{"compound": "the aqueous oxidation of the Si-Si bond of SiH2F-SiH3 (a cluster model of silicon) by H2O2 with NH3", "system": "3 further explicit waters, etchant at 1 mol/L, its parts already together, multistep oxidation", "method": "ωB97M-V/SMD//B3LYP-D4", "remark": "this method missed its lab check", "gas-phase electronic term ΔE‡_gas of the Gibbs energy of activation at 25 °C [kJ mol⁻¹]": 0.6, "contribution of implicit solvation to the free energy of activation at 25 °C [kJ mol⁻¹]": 38.2, "zero-point energy contribution to the Gibbs free energy of activation at 25 °C [kJ mol⁻¹]": -6.6, "thermal correction to ΔH‡ at 25 °C (ZPE not included) [kJ mol⁻¹]": -0.4, "entropic contribution (−TΔS‡) to the Gibbs free energy of activation at 25 °C [kJ mol⁻¹]": 1.6}
{"compound": "W2N", "space_group": "I4_1/amd, tetragonal", "system": "Co at an interstitial site", "method": "optB86b-vdW on r²SCAN geometries", "remark": "not checked against measurements; the host's order may not be its lowest; a lower, disordered structure isn't counted", "E_sol(Co) vs. bulk Co [eV]": 2.98}
{"compound": "reaction Ir(MeCp)(chd)* + O* → Ir(cyclo[C(CH2)CHCHCHCH])(chd)* + OH* on Ir(100)", "system": "chd: 1,3-cyclohexadiene", "method": "RPBE//rev-vdW-DF2", "remark": "this method puts whole depositions too far uphill; an adsorbate's ring lies on the surface, and has nearly left its metal", "reaction energy at infinite separation of the adsorbed species [eV]": -1.01}
{"compound": "amorphous oxide of Ga and Zn in the atomic ratio 1:2", "system": "O atom (neighbours Ga at 1.85 Å (which has 4 O), Zn at 1.92 Å (4 O), Zn at 1.94 Å (4 O)), undefected host, quenched structure no. 1, broadening width 1 eV, energies corrected to reproduce the experimental peak in ZnO", "method": "r²SCAN with a full core hole", "remark": "such values missed their lab check; a learned potential made the glass", "5th peak energy in O K-XANES (of 5 peaks) [eV]": 546.0}
{"compound": "gas-phase reaction CoCp(CO) + Si(OOH)(OSiH3)3 → CoH(OOSi(OSiH3)3)Cp(CO)", "system": "second reactant: a molecular model of a hydroperoxide; surface modeled: silica", "method": "transition-state theory with Eckart tunneling on ωB97M-V//ωB97X-D3(BJ)", "remark": "not checked against measurements; needs a change of spin, so may be far slower", "log10(k∞/cm³ molecule⁻¹ s⁻¹) at 100 °C on the singlet surface": -27.1, "log10(k∞/cm³ molecule⁻¹ s⁻¹) at 200 °C on the singlet surface": -25.3, "log10(k∞/cm³ molecule⁻¹ s⁻¹) at 300 °C on the singlet surface": -24.0, "log10(k∞/cm³ molecule⁻¹ s⁻¹) at 400 °C on the singlet surface": -23.1}
{"compound": "amorphous SiO_x (x = 1.5) in a supercell of composition Si44O66", "system": "one He atom, lowest-energy solute site in one amorphous cell, centred 3.1 Å from the nearest atom of the solute-free host, minimum solute–host separation r(He–O) = 3.11 Å", "method": "r²SCAN on r²SCAN+rVV10 geometries", "remark": "not checked against measurements; the glass is a bond-switching model", "insertion energy (from the gas phase, negative when bound) [eV]": -0.01}
{"compound": "wurtzite GaN", "space_group": "P63mc", "system": "Hg on Ga's site, charge +1, spin 1, about Cs symmetry, nucleus: Ga with 4 N at 1.93 to 1.95 Å, 1.95 Å from the atom with the most spin, mean of 3 alike", "method": "HSE06", "remark": "the isotropic part lacks core polarization", "⁶⁹Ga A-tensor eigenvalue of least magnitude [MHz]": -40.1, "⁶⁹Ga A-tensor eigenvalue of intermediate magnitude [MHz]": -41.4, "principal value of A(⁶⁹Ga) with the greatest magnitude [MHz]": -42.0}
{"compound": "m-HfO2(-111) surface, adsorbate-free", "system": "reaction TaCl5 → TaCl4* + Cl* (dissociative adsorption), slab area 1.31 nm² per cell", "method": "HSE06-D3(BJ)//r²SCAN+rVV10", "remark": "r2SCAN+rVV10 missed its lab check on barriers", "intrinsic activation energy (adsorbed state to transition state) [eV]": 0.46, "ETS relative to the separated reactants [eV]": -3.32, "barrier ΔE‡ to the back reaction [eV]": 0.74}
{"compound": "the reaction Zn(C2H5)F* → Zn(C2H5)* + F* on Pt(111)", "method": "optB88-vdW//rev-vdW-DF2", "remark": "this method puts whole depositions too far uphill", "reaction energy at infinite separation of the adsorbed species [eV]": 0.36}
{"compound": "zinc-blende CdS", "space_group": "F-43m, cubic", "system": "Bi incorporated on the S sublattice, each chemical potential set to the energy per atom of the pure element", "method": "HSE06", "remark": "not checked against measurements", "formation energy for EF in the middle of the band gap [eV]": 3.33, "most stable charge state with the Fermi level at midgap [e]": 0.00, "formation energy E_f of the defect with charge +3 for a Fermi level at the top of the valence band [eV]": 1.44, "formation energy E_f of the defect with charge +1 for a Fermi level at the top of the valence band [eV]": 2.37, "formation energy E_f of the defect with charge 0 for a Fermi level at the top of the valence band [eV]": 3.33, "formation energy E_f of the defect with charge -1 for a Fermi level at the top of the valence band [eV]": 4.85}
{"compound": "solid Os(cod)(acac)2", "system": "molecular crystal, space group P21/c, Z = 4 in the primitive cell, hypothetical structure based on the Ru analogue", "method": "r²SCAN-D4//rev-vdW-DF2", "remark": "the same calculation in rev-vdW-DF2 missed its lab check on differences between like compounds", "static-lattice sublimation energy [kJ mol⁻¹]": 118.6, "sublimation enthalpy at 298 K from the static energy with a −2RT correction [kJ mol⁻¹]": 113.6, "D4 London dispersion contribution to the sublimation energy (no vibrations) [kJ mol⁻¹]": 79.5}
{"compound": "4H-SiC", "space_group": "P63mc", "system": "Si on C's site next to vanadium (V, which isn't a vacancy) on Si's site, 4H polytype, charge 0, spin 1/2, on the quasi-cubic site of C and the quasi-cubic site of Si, about C1 symmetry, nucleus: Si with 3 C at 1.88 to 1.89 Å and 1 Si at 2.19 Å, 3.77 Å from the atom with the most spin", "method": "DD-PBE0 on HSE06 geometries", "spin density integrated over the atom's Voronoi cell [electrons]": 0.009}
{"compound": "second transition state in the aqueous cleavage of the Ge-O bond of Ge(OH)3-OSiH3 (a cluster model of SiGe's oxide) by water", "system": "6 further explicit waters, in pure water, associative path; at this point: H transfer", "method": "B3LYP-D4/C-PCM", "d(Ge–O) for the bond to the leaving group [angstrom]": 1.880, "imaginary frequency magnitude [cm-1]": 555}
{"compound": "Ag substituting for Al at the coincidence interface of Al-terminated θ-CuAl2(001) with two sheets of graphene", "system": "one solute atom per 1.08 nm², matched at 3:20 surface cells, rotated by 15°, graphene strained by 3.5% and -0.4%", "method": "r²SCAN+rVV10", "remark": "the same calculation in r2SCAN missed its lab check; an idealized interface, with no sites tried inside the graphene", "solute-induced change in the work of separation per solute atom in the Rice-Wang model, solute on the CuAl2 side after fracture (negative = embrittling) [eV]": 0.01, "ΔW_sep (solute on the CuAl2 fracture surface) [J m⁻²]": 0.00}
{"compound": "amorphous In-Ga-Zn oxide (In:Ga:Zn = 1:4:1)", "system": "O atom (neighbours Ga at 1.95 Å (which has 5 O), Ga at 1.99 Å (5 O), Ga at 2.01 Å (5 O), Ga at 2.08 Å (6 O)), defect-free, quenched sample 2, 1 eV broadening, energy scale calibrated to ZnO's measured peak", "method": "r²SCAN with half a core hole", "remark": "not checked against measurements; a learned potential made the glass", "maximum cross-section σ_max of the 1st of 2 O K-edge absorption peaks [Mb]": 1.70, "O K-edge absorption cross section at the 2nd of 2 peaks [Mb]": 1.00}
{"compound": "interfacial Si dangling bond (O₂Si back-bonds) at the Si(110)/SiO2 interface", "system": "1.4 Å into the amorphous SiO2 from interface 1, total charge 0, reaction: among the atoms of Si• + H2S, a step that breaks S-H and forms Si-H", "method": "RPBE", "remark": "one path at one site in one model; a more direct path may be much lower; not checked against measurements", "energy of the transition state with respect to the neutral dangling bond plus free H2S [eV]": 1.71}
{"compound": "Cu(100) (clean surface)", "system": "ordered monolayer of the sulfonic acid C4H10O3S (R-SO3H → RSO3* + ½ H2, R = butyl), 5.26 molecules/nm², 2 per cell", "method": "r²SCAN+rVV10 on rev-vdW-DF2 geometries", "remark": "this kind of calculation missed its lab check; such changes were mostly too negative", "overlayer-induced change in work function ΔW [eV]": -0.59}
{"compound": "anatase-phase TiO2 (space group I41/amd) with 0.781% of the O atoms replaced by H (4.6×10²⁰ cm⁻³)", "system": "neutral dopants on a regular lattice, r2SCAN cell of the dopant-free crystal, SOC off", "method": "r2SCAN", "remark": "not checked against measurements", "EF relative to the CB edge (undoped host, equal number of excess electrons, jellium countercharge) [eV]": 0.212}
{"compound": "SiH3Cl adsorbed on Si-terminated IrSi(011) (axes b < a < c) precovered with 4.4 PF3 per nm²", "system": "cell cross-section 1.57 nm^2", "method": "optB88-vdW//rev-vdW-DF2", "remark": "the same calculation in rev-vdW-DF2 missed its lab check on clean surfaces; an adsorbed state may be short-lived", "shift in adsorption energy vs. the clean surface (positive if weaker) [eV]": 0.03}
{"compound": "bare (110)-oriented Mo", "system": "band of the in-plane vibration of H bonded to three Mo (mixed with the up-and-down vibration of H bonded to three Mo; the higher in wavenumber of 2 such; one mode per cell) at the reacting site before the step C5H5* + H* → CpH (earlier: CpH dissociates at a bond to H), supercell cross-section 1.1 nm²", "method": "r²SCAN+rVV10", "remark": "such values missed their lab check in r2SCAN+rVV10", "vibrational frequency in the harmonic approximation [cm-1]": 847, "harmonic frequency with H replaced by D [cm-1]": 599}
{"compound": "gaseous Ti(NH2)(NMe2)2", "system": "name: amidobis(dimethylamido)titanium", "method": "binary-encounter-Bethe (BEB) theory on G0W0 levels//ωB97X-D3(BJ)", "remark": "not checked against measurements", "total electron-impact ionization cross section at 8 eV [Å²]": 0.163, "total electron-impact ionization cross section at 10 eV [Å²]": 1.05, "total electron-impact ionization cross section at 12 eV [Å²]": 2.32, "total electron-impact ionization cross section at 15 eV [Å²]": 4.81, "total electron-impact ionization cross section at 20 eV [Å²]": 10.2, "total electron-impact ionization cross section at 30 eV [Å²]": 17.8}
{"compound": "an O vacancy with added H near the interface of amorphous HfO2 on amorphous InGaZnO4", "system": "1.1 Å into the amorphous HfO2 from interface 1", "method": "r2SCAN", "remark": "one site in one model; the defect moves or rebonds away from this site; a lower state of another sort isn't counted; a lower structure may be missing; the passivant doesn't stay bonded at the defect; includes a wider rearrangement of the stack; not checked against measurements", "reaction energy for defect passivation using H2 molecules as source or sink of atoms, Fermi level at the middle of the amorphous InGaZnO4 band gap (exothermic negative) [eV]": -1.80}
{"compound": "TaF* → Ta* + F* elementary step on the (110) facet of Al3Ta (Al termination, 9.3 C/nm² precoverage)", "system": "cell cross-section 1.4 nm^2", "method": "rev-vdW-DF2", "remark": "this method missed its lab check on clean surfaces' barriers; the surface itself rearranges; the layer rearranges into a lower form than its reference; the layer has a lower arrangement that the search missed; the barrier may be too high, as the path starts above the reactants' lowest state; the saddle has no imaginary mode on a rigid slab; counts from the reactant's rearranged layer; the top may be too high, as its layer is in a higher form than the reactant's; the search may have missed a lower arrangement of the layer; may include a further rebuilding of the surface; the barrier may be too low, as DFT didn't follow the whole path", "reverse activation barrier from the separately adsorbed products [eV]": 2.40}
{"compound": "aqueous cleavage of the Si-Si bond of Si(OH)3-SiH2CH3 (a cluster model of carbon-doped silicon) by F⁻", "system": "1 M etchant, 3 more waters treated explicitly, associative channel", "method": "PBE0-D3(BJ)/SMD//B3LYP-D4", "remark": "this method missed its lab check", "free energy of the pre-reaction complex with respect to the isolated reactants at 25 °C [kJ mol⁻¹]": 12.1, "Gibbs free energy of the first transition state (Si-F bond formation) relative to the separated reactants at 25 °C [kJ mol⁻¹]": 46.2, "relative free energy ΔG of the adduct IM1 at 25 °C (separated reactants taken as zero) [kJ mol⁻¹]": 39.5, "Gibbs free energy of TS2 (Si–Si bond cleavage) relative to the separated reactants at 25 °C [kJ mol⁻¹]": 78.0, "G(INT2) − G(separated reactants) at 25 °C (bond broken, new group on the center) [kJ mol⁻¹]": 48.1, "product-complex free energy at 25 °C, referenced to the free reactants [kJ mol⁻¹]": -72.5}